Calculated properties

[r2SCAN+U] Ag2CuFeO4 (space group P2/m), (110) surface: work function Φ = 5.7 eV
[r2SCAN+U] V₂P₃O₁₀ (space group P2₁/m): calculated E_g^dir = 0.92 eV
[r²SCAN] Hf7SiO16 (space group P1): incompressibility = 172 GPa
[DD-RSH-CAM, as a correction to r2SCAN] trizinc diarsenate (Zn₃(AsO₄)₂) (space group P2₁/c), (011) surface plane: depth of the valence band maximum below the vacuum level from DD-RSH-CAM = 10.62 eV, EA (DD-RSH-CAM) = 3.90 eV
[r2SCAN+rVV10] Cd₂KSb₂ (space group P4/nmm), (112) surface plane (remark: perhaps lowered by a distortion): surface energy per unit area = 0.5 J m-2
[r²SCAN] BaSi₆N₈ (space group Imm2), (110) surface plane, atoms: as cut: semilocal IP = 3.36 eV, semilocal electron affinity χ = E_vac − E_C = -0.42 eV
[r²SCAN] Si₂BP (space group Pca2₁): E_form = -0.1 eV/atom
[r²SCAN] Pt₅Ge₂ (space group C2/c): E_form = -0.4 eV/atom